{"compound": "ZrBeSi", "space_group": "P63/mmc", "system": "(10-12) surface", "method": "r²SCAN", "remark": "on (10−12)", "dissociative adsorption barrier of gas-phase H2 (r2SCAN) [eV]": 0}
{"compound": "Zr3N2", "space_group": "R-3c", "system": "(01-12) surface", "method": "r²SCAN", "remark": "on (01−12), with the saddle 0.34 eV below the gas", "dissociative adsorption barrier of gas-phase H2 (r2SCAN) [eV]": 0}